Calculated properties

Task: estimate the HSEsol result for Ca2Zn3Al (space group P63/mmc).
Answer: electronic DOS in a window of about ±0.4 eV centered on the Fermi energy 0.305 states/eV per atom

Q: What does HSE03 give for Nb6Mo5Ge (space group Immm)?
A: The electronic DOS in a window of about ±0.4 eV centered on the Fermi energy is 0.513 states/eV per atom.